First-principles data

| crystal | system | method | remark | electronic adsorption energy ΔE_ads, exothermic negative [eV] |
|---|---|---|---|---|
| OH on p(2×2)-O/Pt(111), 0.25 ML O in fcc hollows | non-dissociative adsorption, θ = 0.94 nm⁻² | r²SCAN+rVV10 | not checked against measurements; the program warned about an electronic state | -2.24 |